First-principles data

| compound | system | method | remark | quadrupole coupling C_Q of ¹⁷O [MHz] |
|---|---|---|---|---|
| a-InGaZnO<sub>4</sub> | O atom (bonded to 1 In, 1 Ga and 2 Zn at 1.93 to 2.15 Å), defect-free, quenched sample 3 | HSE06 on r2SCAN geometries | such values missed their lab check; a learned potential made the glass | 2.76 |